| Compound | System | Functional | Remark | Result |
|---|---|---|---|---|
| breakdown of C₂H₅ already adsorbed on Al/Sc-terminated Al₃Sc(111) into CH₃* and CH₂* | - | rev-vdW-DF2 | this method missed its lab check | activation barrier from the adsorbed reactant 1.80 eV |
| reaction MoH(Cp)* → Mo(Cp)* + H* on Mo(110) | - | optB88-vdW//rev-vdW-DF2 | the same calculation in rev-vdW-DF2 missed its lab check | activation barrier from the adsorbed reactant 0.36 eV |
| *CH₃CH(CH₃)NCHCHNC(CH₃)CH₃ → *CH₃CH(CH₃)NCHCHNC(CH₂)CH₃ + *H on the Al/Ni-terminated NiAl(110) facet | - | RPBE//rev-vdW-DF2 | - | activation barrier from the adsorbed reactant 1.06 eV |
| B2(a) → 2 B(a), NiSi(111), Ni/Si termination | - | optB88-vdW//rev-vdW-DF2 | the same calculation in rev-vdW-DF2 missed its lab check; the saddle has no imaginary mode on a rigid slab; the barrier may be too low, as DFT didn't follow the whole path | activation barrier from the adsorbed reactant 0.58 eV |
| the reaction Ni(CH2CHCH2)(Cp)* → Ni(CH2CHCH2)* + (Cp)* on Si-terminated NiSi2(111) | - | r²SCAN+rVV10//rev-vdW-DF2 | the same calculation in rev-vdW-DF2 missed its lab check; DFT didn't follow the whole path | activation barrier from the adsorbed reactant 0.59 eV; energy of the transition state relative to the gas-phase reactant -1.35 eV |
| reaction cyclo[C(CH3)(SiI)CHCHCHCH]* → (MeCp)* + SiI* on Si-terminated ZrSi2(021) (axes c < a < b) | - | r²SCAN+rVV10//rev-vdW-DF2 | the same calculation in rev-vdW-DF2 missed its lab check | activation barrier from the adsorbed reactant 0.34 eV |
| the reaction cyclo[CCH(O)CH2CH2CCHCH2CH2]* → cyclo[CCH(O)CH2CH2CCHCH2CH]* + H* on Ir(111) | - | RPBE//rev-vdW-DF2 | - | activation barrier from the adsorbed reactant 0.23 eV |
| formation of CH₃NCH₂* and H* from adsorbed N(CH₃)₂ on (010)-oriented ScSi with Sc/Si surface termination (Miller indices for c < a < b) | - | r²SCAN+rVV10//rev-vdW-DF2 | the same calculation in rev-vdW-DF2 missed its lab check | activation barrier from the adsorbed reactant 1.07 eV |
| decomposition of surface-bound SiH₂F₂ to surface-bound SiH₂F and fluorine adatom on W(110) | - | RPBE//rev-vdW-DF2 | it probably has a faster way to split | activation barrier from the adsorbed reactant 0.50 eV; energy of the transition state relative to the gas-phase reactant -1.20 eV |
| the reaction Ir(CH2CCH2)* → Ir* + CH2CCH2* on Si-terminated IrSi(011) (axes b < a < c) | - | rev-vdW-DF2 | this method missed its lab check; DFT didn't follow the whole path | activation barrier from the adsorbed reactant 1.09 eV |
| Hf(HBr)(NH)* formation from Hf(NH₂)Br* on Hf/N-terminated HfN(100) | - | rev-vdW-DF2 | this method missed its lab check; the program warned about an electronic state; probably too high; only an estimate, as no saddle converged | activation barrier from the adsorbed reactant 3.05 eV |
| the reaction Al(EtCp)I2* → Al(EtCp)I* + I* on Al/Ir-terminated IrAl(110) | - | RPBE//rev-vdW-DF2 | the barrier may be too low, as DFT didn't follow the whole path; the barrier may be far too high, as the path may not begin at the reactant's lowest pose | activation barrier from the adsorbed reactant 0.56 eV; energy of the transition state relative to the gas-phase reactant -0.97 eV |
| reaction cyclo[CH2CH2CH2CH2CH2CH]* → cyclo[CH2CH2CH2CH2CHCH]* + H* on Si-terminated TiSi(210) (axes b < c < a) | - | rev-vdW-DF2 | this method missed its lab check | activation barrier from the adsorbed reactant 0.80 eV |
| elementary step HCN* + * → CN* + H* on TaSi₂(101̄2) with Si termination | - | rev-vdW-DF2 | this method missed its lab check; the surface itself rearranges | activation barrier from the adsorbed reactant 1.09 eV; energy of the transition state relative to the gas-phase reactant -1.00 eV |
| surface reaction AlClI* → AlCl* + I* on the Al-terminated γ-TiAl(110) surface | - | optB88-vdW//rev-vdW-DF2 | the same calculation in rev-vdW-DF2 missed its lab check | activation barrier from the adsorbed reactant 0.21 eV |
| reaction SiClOH* → OH* + SiCl* on Mo/Si-terminated tetragonal MoSi2(110) | - | rev-vdW-DF2 | this method missed its lab check | activation barrier from the adsorbed reactant 0.85 eV |
| the reaction CH3CH(CH2)NC(CH3)NCH(CH3)CH3* → CH3CH(CH3)NC(CH3)NC(CH2)CH3* + H* on Co/Si-terminated CoSi(100) | - | optB88-vdW//rev-vdW-DF2 | the same calculation in rev-vdW-DF2 missed its lab check; the barrier may be too low, as DFT didn't follow the whole path | activation barrier from the adsorbed reactant 0.89 eV |
| the reaction NHNH* → NHN* + H* on Ru(10-15) | - | r²SCAN+rVV10//rev-vdW-DF2 | the same calculation in rev-vdW-DF2 missed its lab check | activation barrier from the adsorbed reactant 1.04 eV; energy of the transition state relative to the gas-phase reactant -2.46 eV |
| the reaction Ti(CH3)Cl2* → TiCl2* + CH3* on Al-terminated Al3Ti(110) | - | r²SCAN+rVV10//rev-vdW-DF2 | the same calculation in rev-vdW-DF2 missed its lab check; may include the slab's own magnetism | activation barrier from the adsorbed reactant 0.56 eV |
| MoO(NH)Cl₂* decomposition to MoONCl₂* + H* over Mo/N-terminated β-Mo₂N(001) | - | rev-vdW-DF2 | this method missed its lab check | activation barrier from the adsorbed reactant 1.19 eV |
| reaction iPr-amd* → CH3CH(CH2)NC(CH3)NCH(CH3)CH3* + H* on Al/Co-terminated CoAl(110) | iPr-amd: N,N'-diisopropylacetamidinate | RPBE//rev-vdW-DF2 | the program warned about an electronic state | activation barrier from the adsorbed reactant 0.43 eV |
| reaction CN* → C* + N* on Si/Ti-terminated C54-TiSi2(131) (axes a < b < c) | - | optB88-vdW//rev-vdW-DF2 | the same calculation in rev-vdW-DF2 missed its lab check | activation barrier from the adsorbed reactant 1.36 eV |
| scission of surface-bound CHNC into surface-bound CH and CN on Ni(111) | - | rev-vdW-DF2 | this method missed its lab check | activation barrier from the adsorbed reactant 0.40 eV |
| surface reaction CCN* → C2* + N* on the Si-terminated MnP-type RhSi(011) surface (axes b < a < c) | - | RPBE//rev-vdW-DF2 | - | activation barrier from the adsorbed reactant 2.59 eV |
| loss of one CH₃N(CH₂)CH₂CH₂N(CH₃)CH₃ ligand from Co(CH₃N(CH₂)CH₂CH₂N(CH₃)CH₃)Cl₂* to form CoCl₂* and CH₃N(CH₂)CH₂CH₂N(CH₃)CH₃* on silicon-terminated CoSi₂(111) | - | RPBE//rev-vdW-DF2 | the saddle has no imaginary mode on a rigid slab; the saddle is mainly another motion than the bond's breaking | activation barrier from the adsorbed reactant 0.09 eV |
| the reaction Cu(CH3CH(CH2)CH3)* → Cu* + CH3CH(CH2)CH3* on Al-terminated θ-CuAl2(001) | - | RPBE//rev-vdW-DF2 | - | activation barrier from the adsorbed reactant 0.49 eV |
| surface reaction cyclo[C(CHCH)CCHCHCH](ads) → cyclo[C(CCH)CCHCHCH](ads) + H(ads) on Rh(211) | - | rev-vdW-DF2 | this method missed its lab check | activation barrier from the adsorbed reactant 0.47 eV |
| the reaction TiNI3* → TiI3* + N* on N/Ti-terminated TiN(100) | - | optB88-vdW//rev-vdW-DF2 | the same calculation in rev-vdW-DF2 missed its lab check | activation barrier from the adsorbed reactant 3.09 eV |
| decomposition of surface-bound Ru(PF₃)₄ to Ru(PF₃)₃* and PF₃* on Ru/Si-terminated CsCl-type RuSi (110) | - | RPBE//rev-vdW-DF2 | the saddle has no imaginary mode on a rigid slab; the top lies below the separated reactants or products | activation barrier from the adsorbed reactant -0.01 eV |
| HCl(a) → Cl(a) + H(a) dissociation step on the Si-terminated NbSi₂(101̄2) facet | - | rev-vdW-DF2 | this method missed its lab check; the saddle has no imaginary mode on a rigid slab; the saddle is mainly another motion than the bond's breaking | activation barrier from the adsorbed reactant 0.05 eV; energy of the transition state relative to the gas-phase reactant -0.18 eV |
| MoBr(a) → Mo(a) + Br(a) dissociation step on the Si-terminated Mo₃Si(110) facet | - | r²SCAN+rVV10//rev-vdW-DF2 | the same calculation in rev-vdW-DF2 missed its lab check | activation barrier from the adsorbed reactant 0.96 eV |
| reaction SiN(C(CH3)(NCH(CH3)2))(CH(CH3)2)* → iPr-amd* + Si* on Ni-terminated δ-Ni2Si(100) (axes b < a < c) | iPr-amd: N,N'-diisopropylacetamidinate | r²SCAN+rVV10//rev-vdW-DF2 | the same calculation in rev-vdW-DF2 missed its lab check; the surface itself rearranges | activation barrier from the adsorbed reactant 0.98 eV |